First-principles data

Crystal, Case, Method, Remark, Result
bare Co(0001) versus amorphous SiO2 with 4.1 OH per nm², "initial uptake of (cyclopentadienyl)trimethoxohafnium with no inhibitor, precursor at 10 Pa", transition-state theory on optB88-vdW//r²SCAN+rVV10 (no better than guessing on published processes), "r2SCAN+rVV10 missed its lab check on sticking probabilities; first steps on ideal surfaces, not a film's selectivity; one patch of a glass that a learned potential made; the slab has a lower form; this approach missed its lab check on selectivity; uptake on Co(0001) may be too high", log10 of the uptake rate ratio of Co(0001) to SiO2 at 150 °C 0.0; log10 of the uptake rate ratio of Co(0001) to SiO2 at 250 °C 0.0; log10 of the uptake rate ratio of Co(0001) to SiO2 at 350 °C 0.0
gas-phase dissociation GaMeBr2⁺ → GaBr2⁺ + CH3, -, ωB97M-V//ωB97X-D3(BJ), not checked against measurements, fragmentation energy at 0 K 1.13 eV
amorphous InGaO_x (In/Ga = 1/1), "O atom (bonded to 1 In and 2 Ga; 2.90 Å from the defect) at an O vacancy (charge 0; the missing O was bonded to 1 In and 2 Ga; nearest metals Ga at 1.5 Å, Ga at 1.6 Å, In at 2.3 Å, In at 3.5 Å and Ga at 3.6 Å)", DFT (r2SCAN), such values missed their lab check; a learned potential made the glass; includes a lasting rearrangement of the glass, ¹⁷O quadrupolar coupling constant C_Q 4.86 MHz; electric field gradient asymmetry parameter 0.75
free-standing monolayer PdSe2 (pentagonal), -, hybrid DFT (HSE06), -, theoretical electronic band gap 2.21 eV
scission of surface-bound Hf(HBr)(NH2)Br into surface-bound Hf(NH2)Br and HBr on the Hf/N termination of HfN(100), -, RPBE//rev-vdW-DF2, "the program warned about an electronic state; freeing the products takes more than this barrier; only an estimate, as no saddle converged; a reactant or product has no intact minimum", activation energy (Ea) relative to the adsorbed reactant state 0.02 eV
free-standing (110) slab of tetragonal (P42/nmc) ZrO2 with 6 cation layers, "Miller indices referred to a 3.6 × 3.6 × 5.2 Å cell, clean surface", r²SCAN on r²SCAN+rVV10 geometries, not checked against measurements; it may have no barrier to the lower form; only metastable, γ_surf (mean of both faces) 1.87 J/m2; ΔE_tot w.r.t. the bulk P21/c phase 595.5 meV per cation; magnitude of the vacuum potential step across the slab 0.01 eV
ScCp3 adsorbed on Al/Sc-terminated Al3Sc(111), -, r²SCAN+rVV10//rev-vdW-DF2, the same calculation in rev-vdW-DF2 missed its lab check, "E_ads (negative if bound) -1.48 eV; reaction energy of formation from solid scandium, gaseous CH4 and gaseous H2 15.15 eV"
"H atom transfer from adsorbed Mo(OH)Cl4 to the Si-terminated Mo3Si(110) surface, leaving MoOCl4*", -, harmonic transition-state theory on r²SCAN+rVV10//rev-vdW-DF2, the same calculation in rev-vdW-DF2 missed its lab check on barriers, "log10 kf(200 °C) in s⁻¹ 1.3; log10 kf(300 °C) in s⁻¹ 3.3; log10 kf(400 °C) in s⁻¹ 4.7; common logarithm of the rate constant of the back reaction in s⁻¹ per site, at 300 °C and unit coverages 4.7"
amorphous InGaZnO4 of low density (4.75 g/cm³), "O atom (bonded to 1 Ga and 3 Zn; to 1 Ga and 2 Zn without the defect; 3.57 Å from the defect) at an O vacancy holding one H (charge +1; as H on metal; the missing O was bonded to 2 Ga and 1 Zn; nearest metals Zn at 2.0 Å, Ga at 2.5 Å, Ga at 3.3 Å, In at 3.6 Å and In at 3.7 Å)", DFT (r2SCAN), "not checked against measurements; a learned potential made the glass; includes a lasting rearrangement of the glass; without the cell's charged background, about 0.2 eV higher per unit of positive charge; with the core hole its sign may differ", O 1s BE shift (initial state only) vs. mean O BE of the defect-free film -0.49 eV; defect-induced initial-state shift in the O 1s binding energy of the same atom -0.17 eV
Si at the coincidence interface of Cu(111) with β-Si3N4(0001), "one solute atom per 0.50 nm², matched at 9:1 surface cells, rotated by 0°, Si3N4 strained by -0.3% and -0.3%", DFT (r2SCAN), "this method missed its lab check; an idealized interface, with no sites tried inside the Si3N4; the conductor would break within itself first; the fracture surfaces are metastable; includes a transfer of charge that parted faces wouldn't have", "Rice-Wang embrittlement energy per solute atom, signed negative for embrittlers and positive for cohesion enhancers, solute ending up on the Si3N4 fracture surface 0.58 eV; solute effect on work of separation, ΔW_sep per unit area, solute on the Si3N4 cleavage surface 0.19 J/m2"
clean a-Al2O3 slab, "surface O atom (bonded to 2 Al, and to O of the adsorbate; level with the adsorbate-free surface's top heavy atom) beside adsorbed atomic O, adsorption density 0.90 nm⁻²", r²SCAN on r²SCAN+rVV10 geometries, "one small patch, and a learned potential made the glass; less sure, as electrons probably drifted into a level that the hole pulls down", "Bader atomic charge q(O) in the core-hole final state, hole charge counted -0.54 e"
bond scission of adsorbed CH2CO that gives CHCO* and H* on platinum (111), -, rev-vdW-DF2, -, "TS C···H distance (bond cleavage) 1.49 Å; transition-state imaginary-mode wavenumber with immobile slab atoms, sign dropped 774 cm⁻¹; Bader charge on the adsorbate in the transition state (net) -0.06 e; ZPE correction to the forward barrier -0.14 eV"